First-principles data

Calculations on CuPt-ordered In0.5Al0.5P with PBEsol yield an a of 4.009 Å, a length of lattice vector c of 19.66 Å, a theoretical density of 3.708 g/cm³ and a mean nearest-neighbor separation of 2.408 Å.
With PBE, we obtain for hexagonal dinickel phosphide an a of 5.881 Å, a length of lattice vector c of 3.364 Å, a theoretical density of 7.335 g/cm³, a mean nearest-neighbor separation of 2.261 Å, a shortest Ni–neighbor distance in the first coordination shell of 2.208 Å and a longest Ni–neighbour distance in the first coordination sphere of 2.660 Å. In experiments on it, a = 5.864, c = 3.385 Å (Fe2P type, 915 degrees noted beside entry) and the density is 7.2 g/cm³ (pycnometry).
With PBEsol, we obtain for BaCaTi2O6 (Pm) an a of 3.887 Å, a lattice parameter b of 5.568 Å, a length of lattice vector c of 5.620 Å, a theoretical density of 5.040 g/cm³, a mean nearest-neighbor separation of 2.023 Å and a ∠(a, c) of the conventional cell of 90.03 degrees.
With PBE+D3(BJ), we obtain for CdSnO2 (P4mm) an a of 3.968 Å, a theoretical density of 6.416 g/cm³ and a mean nearest-neighbor separation of 2.221 Å.